[r²SCAN] monoclinic HfO₂, N at an interstitial site (Nᵢ) (remark: N_i(-3) can rearrange into a lower defect; the host may rearrange around N_i(-3); N_i can rearrange into a lower defect): metastable (-2/-3) CTL above the VBM = 2.33 eV